First-principles data

According to PBEsol ΔSCF on r2SCAN+rVV10 geometries, a surface Ge atom (bonded to 3 Ge, and to Al of the adsorbate; 0.3 Å below the adsorbate-free surface's top heavy atom; one of 2 alike) beside the adsorbed product of the step AlCl3 → AlCl2* + Cl* on clean (100) surface of germanium with p(2×2) ordering of buckled dimers (adsorbate coverage of 0.78 per nm²) (remark: its lab check passed, but had no case like this; a 3p hole stands in for the 3d one; the product may have lower forms) has a Ge 3d5/2 binding energy (referenced to the vacuum level of the adsorbate-free surface, calibrated to one measured line) of 33.38 eV and a XPS chemical shift of Ge 3d5/2 from the substrate component of -0.44 eV.